Computed values

SCAN+rVV10 run on rhombohedral intermetallic Nb2Ti3Ir (space group No. 166), same cell size and shape as Zr2Ti3Ir finished: density of states within about 0.2 eV of the Fermi level = 0.954 states/eV per atom
SevenNet-l3i5 (machine-learned potential) run on tetragonal Au3Hg2In3Te8 (gold mercury indium telluride) (space group No. 81) finished: shear modulus (Hill average) = 11.18 GPa, Young's modulus (Hill average) = 30.59 GPa, elastic constant C11 = 47.01 GPa, elastic constant C12 = 33.95 GPa, elastic constant C13 = 34.64 GPa, elastic constant C33 = 48.99 GPa
DFT (PBEsol) run on orthorhombic CsAlSeS (space group No. 40) finished: volume = 35 Å³/atom
MACE-MPA-0 (machine-learned potential) run on cubic Y6AlGaCN (space group No. 216) finished: shear modulus (Hill average) = 61.91 GPa, Young's modulus (Hill average) = 150.0 GPa, highest zone-centre vibration of the computed cell = 448.1 cm⁻¹, energy of mixing from Y6AlGaN2 and Y6AlGaC2 in the Fm-3m structure = -6.046 meV/atom, Poisson's ratio (Hill average) = 0.211, longitudinal speed of sound in a polycrystal = 5.888 km/s
DFT-LDA run on Pd5CdSe (space group P4/mmm) (remark: doubtful: it includes the strain energy of another functional's geometry) finished: formation energy = -0.3 eV/atom
DFT (PBEsol) run on tetragonal MgAl2Se4 (magnesium aluminum selenide) (space group No. 97) finished: volume = 23 Å³/atom
HSE06 hybrid DFT run on Hf3Ni2Cu (space group P4/mmm) finished: formation energy = -0.2 eV/atom
DFT (PBEsol) run on tetragonal Ca2InO3Cl (space group No. 129) (remark: doubtful) finished: birefringence (extraordinary less ordinary index) = 0.016
HSE06 hybrid DFT run on Rh4As4SeS3 (space group R3) finished: formation energy = -0.8 eV/atom
r2SCAN meta-GGA run on tetragonal intermetallic NiAu (space group No. 129), at p = 2 GPa finished: change in volume = -1.188 %
HSE06 hybrid DFT run on tetragonal WPdNi2Ge2 (tungsten palladium nickel germanide) (space group No. 99) finished: lowest optical phonon at the zone centre (negative if imaginary) = 91.61 cm⁻¹
rSCAN run on tetragonal Cd3SnS4 (cadmium tin sulfide) (space group No. 123) finished: formation energy = -0.6 eV/atom
DFT (PBEsol) run on orthorhombic Al3BP3As (space group No. 25) (remark: without LO-TO splitting) finished: highest zone-center phonon = 621 cm-1
HSE06 hybrid DFT run on La2Mn2O3Te2 (space group I4/mmm), -2.4% biaxial strain in the (100) plane, other dimensions held finished: mean distance to the nearest neighbour = 2.381 Å, shortest distance from La to its first shell of neighbours = 2.357 Å, longest distance from La to its first shell of neighbours = 2.390 Å
SevenNet-l3i5+D3(BJ) (machine-learned potential) run on orthorhombic Sc4Se3SCl4 (space group No. 42) finished: volume = 24 Å³/atom
r²SCAN+rVV10 run on orthorhombic IrGe2 (iridium germanide) (space group No. 58) finished: density of states within about 0.2 eV of the Fermi level = 0.363 states/eV per atom
r2SCAN meta-GGA run on trigonal RbPtO6I (space group No. 149), +1.6% (11-20) biaxial strain finished: static dielectric constant = 7
DD-PBE0 run on orthorhombic NaMg2InSe2S2 (space group No. 42) finished: calculated band gap = 3.7 eV
r2SCAN meta-GGA run on tetragonal intermetallic Mo2IrRh (space group No. 139) finished: resistivity from phonons at 300 K (in the basal plane) = 7.245 μΩ cm, resistivity from phonons at 300 K (along c) = 7.497 μΩ cm, electron-phonon coupling constant λ = 0.380, electrons' mean free path at 300 K = 12.76 nm
r2SCAN meta-GGA run on rhombohedral CdGa4P4Se (space group No. 160) (remark: without LO-TO splitting) finished: highest zone-center phonon = 375 cm-1
r2SCAN meta-GGA run on trigonal RbPbTlBr6 (rubidium lead thallium bromide) (space group No. 149), +0.75% (11-20) biaxial strain finished: energy relative to the unstrained cell = 0.132 meV/atom, mean in-plane stress, positive in tension = 0.070 GPa
DFT (PBEsol) run on orthorhombic Au3SnBiSb (gold tin bismuth antimonide) (space group No. 63) finished: bulk modulus = 87 GPa
DFT (PBEsol) run on monoclinic Ag4HfTe3S (space group No. 8) finished: electron effective mass = 0.29 m_e
r2SCAN meta-GGA run on rhombohedral ordered ZrS1.75Te0.25 (space group No. 160) finished: hole mass (harmonic mean over directions) = 0.661 m_e
DFT (PBEsol) run on trigonal TiNb2Ru2N5 (titanium niobium ruthenium nitride) (space group No. 156) finished: calculated band gap = 0.0 eV
HSE12+SOC run on In5B2NSb6 (space group R3m) finished: calculated band gap = 0.0 eV
DFT (PBEsol) run on WMoAl2 (space group Pm) finished: volume = 15 Å³/atom
r²SCAN+D3(BJ)+SOC run on CsHO (space group Cmc21) finished: volume = 18 Å³/atom
DFT (PBEsol) run on rhombohedral intermetallic Hf2W3Pt (space group No. 166) finished: calculated band gap = 0.0 eV
DFT (PBEsol) run on trigonal Lu2HfN3 (lutetium hafnium nitride) (space group No. 164) finished: volume = 12 Å³/atom
r²SCAN+SOC run on orthorhombic intermetallic Ta3W5 (space group No. 25) finished: density of states within about 0.2 eV of the Fermi level = 0.778 states/eV per atom
MACE-MPA-0 (machine-learned potential) run on tetragonal intermetallic Sr2EuCaMg2 (space group No. 139) (remark: not the ground state) finished: elastic constant C44 = 17.35 GPa, Poisson's ratio (Hill average) = 0.245, longitudinal speed of sound in a polycrystal = 3.125 km/s, transverse speed of sound in a polycrystal = 1.817 km/s, elastic Debye temperature = 176.7 K